Computed values

Within LAK on r2SCAN geometries, InAlP2 (P-4m2) with Be on 3.12% of the Al sites (3.4×10²⁰ cm⁻³) (ordered alloy, periodic array of neutral dopants, at the undoped r2SCAN lattice, no spin-orbit coupling) (remark: not checked against measurements) is found to have a number of free holes per dopant of 1.
Within HSE06, O interstitial near the o-HfO₂(100)/a-SiO₂ interface (1.2 Å inside a-SiO₂ from interface 1, coordinated by 2 O (q = +2) or by 1 Hf and 1 Si (q = -2)) (remark: one site in one model; a metastable level; not converged with the cell's size; this method missed its lab check) is found to have a transition level above valence band of orthorhombic HfO2 (-1/-2) of 2.25 eV, a transition level below conduction band of orthorhombic HfO2 (-1/-2) of 3.78 eV, a transition level above valence band of amorphous SiO2 (-1/-2) of 2.79 eV and a transition level below conduction band of amorphous SiO2 (-1/-2) of 4.68 eV.
an extra Ag atom in organosilicate glass (SiCOH) whose bridges are one-quarter CH₂ (total cell charge 0, mean over cells of the lowest-energy site) was studied in r2SCAN (remark: not checked against measurements; the glass is a bond-switching model), where its solution energy (against bulk Ag) equals 2.57 eV and its solution energy (against a free Ag atom) equals -0.30 eV.
gaseous BuPO3H2 (name: butylphosphonic acid) was studied in G0W0@ωB97X-D3(BJ)//ωB97X-D3(BJ), where its binding energy of occupied level 7 (counted from the highest, with levels of like energy grouped) equals 13.4 eV, its binding energy of occupied level 8 (counted from the highest, with levels of like energy grouped) equals 14.0 eV, its binding energy of occupied level 9 (counted from the highest, with levels of like energy grouped) equals 15.0 eV, its binding energy of occupied level 10 (counted from the highest, with levels of like energy grouped) equals 15.1 eV, its binding energy of occupied level 11 (counted from the highest, with levels of like energy grouped) equals 15.3 eV and its binding energy of occupied level 12 (counted from the highest, with levels of like energy grouped) equals 16.0 eV.
3C-SiC (space group F-43m) with 1.56% of the Si atoms replaced by V (7.6×10²⁰ cm⁻³) (without spin-orbit coupling, r2SCAN cell size and shape kept as before doping, periodically spaced neutral dopants, local point group -42m) was studied in LAK on r2SCAN geometries (remark: not checked against measurements; another form is close in energy, and other methods may prefer it), where its dopant scattering potential for electrons (rms matrix element times cell volume, between states 1.44 Å⁻¹ apart and 0.00 eV from the band edge) equals 4 eV Å³.
Within PBEsol on HSE06 geometries, In on Ga's site next to a vacancy of Ga in β-Ga2O3 (C2/m) (charge -1, spin 1, on the Ga site with 4 O at a mean 1.84 Å and the Ga site with 6 O at a mean 2.00 Å, about Cs symmetry, nucleus: Ga with 6 O at 1.91 to 2.09 Å, 1.98 Å from the atom with the most spin, mean of 2 alike) is found to have a quadrupole coupling eQVzz/h of ⁶⁹Ga of 10.9 MHz and a net spin on the atom (in its Voronoi cell) of -0.005 electrons.
an Al monomer at a close-packed step on Ta(110) was studied in r2SCAN+rVV10 (remark: this method missed its lab check on barriers; the slab's magnetism may be an artefact), where its hopping barrier along the step's foot equals 0.397 eV.
Within DD-r2SCAN, Hᵢ–V_{In} in IGZO (InGaZnO₄) (P2/m) (ordered-cation cell, In site, coordination number 6 (O), d_avg = 2.19 Å, M = 2 μB (q = +2), M = 1 μB (q = +1)) (remark: the same atoms are lower as another defect; one vibration describes it poorly; from an extrapolated curve; such barriers missed their lab check, and real ones can be far lower) is found to have a classical capture barrier from the configuration-coordinate curves (hole capture at charge +1) of 0.05 eV and a Marcus capture barrier (hole capture at charge +1) of 0.05 eV.
Within HISS, Hᵢ–S_{N} in hexagonal gallium nitride (μ_tot(q = +1) = 1 μB, μ_tot(q = 0) = 0 μB, q = +1 in a metastable atomic configuration) (remark: one charge is never the lowest (negative U); the pair isn't bound at some charges) is found to have a mass-weighted displacement ΔQ between the charge states (+1/0) of 1.95 amu^½ Å and a largest displacement of an atom between the charge states (+1/0) of 0.25 Å.
the wet-etch step in which aqueous F⁻ breaks the Si-O bond of the SiO₂ cluster model Si(OH)₂F-OSi(OH)₃ (1 extra explicit H2O, 1 M etchant, associative mechanism) was studied in ωB97M-V/C-PCM//B3LYP-D4 (remark: this method missed its lab check; with so few waters the separated reactants lie too high, so the etchant seems too reactive), where its Gibbs energy of the reactant complex relative to the separated reactants (25 °C) equals -43.3 kJ/mol, its Gibbs energy of the first transition state relative to the separated reactants (Si-F forms, 25 °C) equals -25.2 kJ/mol, its Gibbs energy of the intermediate relative to the separated reactants (adduct, 25 °C) equals -48.8 kJ/mol, its Gibbs energy of the second transition state relative to the separated reactants (Si-O breaks, 25 °C) equals 17.7 kJ/mol and its Gibbs energy of the product complex relative to the separated reactants (25 °C) equals -42.9 kJ/mol.
An F atom (bonded to C, and to Ti of the surface; one of 2 alike) of intact adsorbed CF2 on clean C54 TiSi₂(001) surface (coverage 0.64 × 10¹⁴ cm⁻²) was studied in r2SCAN on r2SCAN+rVV10 geometries (remark: the thin slab distorts; the surface is metastable, as it has a lower form; at best metastable, as a reacted form is lower), where its Bader charge of F (ground state) equals -0.66 e, its Bader charge of F (with the core hole, counting its charge) equals -0.01 e and its adsorbate's gain of Bader electrons with the core hole (which overstates the charge transfer) equals 0.67.
An In atom (bonded to 6 O at 2.14 to 2.42 Å) in amorphous indium zinc oxide with an atomic In:Zn ratio of 2:1 (quenched structure 8, no defects) was studied in LAK on r2SCAN geometries (remark: such values missed their lab check, which had only other elements; a learned potential made the glass), where its quadrupole coupling C_Q of ¹¹⁵In equals 211 MHz.
A free-standing 1.03 nm thick (0001) film of Pd2Al3 (P-3m1) (10 atomic layers, both faces Al-terminated and cut 1.02 Å above the next Pd layer, 300 K, current along [1-100]) was studied in r2SCAN (remark: not checked against measurements), where its ballistic conductance per width (Fermi level shifted by -0.2 eV) equals 7.55 G₀/nm, its ballistic conductance per width (Fermi level shifted by -0.1 eV) equals 6.84 G₀/nm, its ballistic conductance per width (Fermi level shifted by +0.1 eV) equals 6.88 G₀/nm and its ballistic conductance per width (Fermi level shifted by +0.2 eV) equals 6.88 G₀/nm.
Within r2SCAN+rVV10, the band of the O-H stretch of weakly hydrogen-bonded OH bonded to Si (the higher in wavenumber of 2 such; 3 modes per cell) at the reacting site before the step O-HfCl3* + Me2NNH2 → O-HfCl2(NHNMe2)* + HCl (earlier: HfCl4 binds at O-H and loses Cl as HCl) on hydroxylated (101) face of α-cristobalite SiO₂ with 4.9 OH nm⁻² present as single silanols (1.6 nm² supercell) (remark: such values missed their lab check in r2SCAN+rVV10) is found to have a harmonic wavenumber (intensity-weighted mean) of 3773 cm-1 and a harmonic wavenumber with D in place of H of 2748 cm-1.
Within r2SCAN+rVV10//rev-vdW-DF2, the reaction CH2CHCHCH* + O* → CH2CHCCH* + OH* on Ir(100) (remark: the same calculation in rev-vdW-DF2 missed its lab check) is found to have an activation barrier from the separately adsorbed reactants of 1.36 eV.
N₂H₄ adsorbate on the (110) face of fluorinated rutile TiO₂, 5.2 terminal F/nm² and 5.2 bridging F/nm² (coverage 0.87 × 10¹⁴ cm⁻², molecular state) was studied in ωB97M-V//r2SCAN+rVV10 (remark: not checked against measurements; depends on the slab's thickness; the surface is metastable, as it has a lower form), where its adsorption energy (negative if bound) equals -1.04 eV.